Computed values

DD-PBE0 on HSE06 geometries run on InGaZnO4 (indium gallium zinc oxide) (space group P2/m, No. 10), oxygen–indium divacancy, Ga and Zn ordered in rows, charge 0, spin 1/2, on the In site with 6 O at a mean 2.19 Å and the O site with 3 In and 1 Zn at a mean 2.12 Å, about Cs symmetry, nucleus: In with 6 O at 2.12 to 2.28 Å, 3.99 Å from the atom with the most spin, mean of 2 alike (remark: the isotropic part lacks core polarization) finished: isotropic part of the ¹¹⁵In hyperfine interaction = -2.88 MHz, axial hyperfine parameter b for indium-115 (with A∥ = a + 2b) = 0.25 MHz
PBEsol ΔSCF on r2SCAN+rVV10 geometries run on amorphous SiO2 with 4.1 OH per nm², N atom (in a molecule with no bond to the surface; bonded to 2 C and Si; accepting an H bond from O) of intact adsorbed SiH3(NiPr2), coverage 0.69 per nm² (remark: its lab check passed, but had no case like this; one small patch, and a learned potential made the glass; the surface is metastable, as it has a lower form; at best metastable, as a reacted form is lower) finished: N 1s XPS peak position on a binding-energy scale zeroed at the adsorbate-free surface's vacuum level and calibrated with one measured line = 404.50 eV
r2SCAN+rVV10 run on CH3 adsorbed on Ru(0001), with a full layer of H in fcc hollows, coverage 0.99 per nm², intact (remark: not checked against measurements; at best metastable, as a reacted form is lower in r2SCAN+rVV10) finished: adsorption energy, negative when adsorption is favourable = -1.06 eV